Within DFT (PBEsol), a (11-20)-oriented surface of PtAuAg2 in No. 166 (film thickness 7.0 Å) is found to have a work function Φ of 4.68 eV.